First-principles data

amorphous 1:3:2 indium-gallium-zinc oxide, O atom (bonded to 2 Ga and 1 Zn; 2.87 Å from the defect) at an O vacancy holding one H (charge -1; as H on metal; the missing O was bonded to 2 Ga and 2 Zn; nearest metals Ga at 1.8 Å, Zn at 2.2 Å, Ga at 2.4 Å, Zn at 3.3 Å and Ga at 3.6 Å)
functional: LAK on r²SCAN geometries
remark: such values missed their lab check; a learned potential made the glass; metals trap two of the electrons, and in HSE06 such forms are almost never as stable as charge +1
quadrupole coupling C_Q of ¹⁷O: 4.43 MHz

amorphous 2:3:1 indium-gallium-zinc oxide, O atom (bonded to 3 In and 1 Zn; 3.52 Å from the defect) at an O vacancy (charge +2; the missing O was bonded to 1 In, 1 Ga and 1 Zn; nearest metals Zn at 2.3 Å, In at 2.4 Å, Ga at 2.6 Å, In at 3.0 Å and In at 3.2 Å)
functional: LAK on r²SCAN geometries
remark: such values missed their lab check; a learned potential made the glass; includes a lasting rearrangement of the glass; the sign means little, as η is near 1
quadrupole coupling C_Q of ¹⁷O: -1.54 MHz